product state of O-H* + Ru(C6H6)(chd) → O-Ru(C6H6)(chd·H)* on a-HfO2 at 6.7 OH nm⁻², H2 adsorbed, in-plane cell area 1.19 nm² by r2SCAN+rVV10 (remark: not checked against measurements; one patch of a glass that a learned potential made) → molecular adsorption energy (negative if bound) -0.13 eV